DFT results

crystal, symmetry, method, result
InTi3S6, No. 148, r2SCAN, elastic constant C11 115 GPa; elastic constant C12 23.8 GPa; elastic constant C13 7.6 GPa; elastic constant C33 29.5 GPa; elastic constant C44 7.3 GPa; elastic constant C14 -0.1 GPa
CmPd3, No. 221, r2SCAN, elastic constant C11 192 GPa; elastic constant C12 106 GPa; elastic constant C44 65.3 GPa
LaTiTa3O11, No. 5, r2SCAN, elastic constant C11 294 GPa; elastic constant C12 148 GPa; elastic constant C13 119 GPa; elastic constant C22 229 GPa; elastic constant C23 123 GPa; elastic constant C33 370 GPa
LaPd3Al2, No. 191, r2SCAN, elastic constant C11 188 GPa; elastic constant C12 76.0 GPa; elastic constant C13 92.5 GPa; elastic constant C33 221 GPa; elastic constant C44 55.0 GPa